First-principles data

Calculations on Ca2Pd2Ru2Si3Ge in C2 with r²SCAN yield an average bond length from Ge to its 5 closest atoms of 2.492 angstrom and an average bond length from Si to its 5 closest atoms of 2.428 angstrom.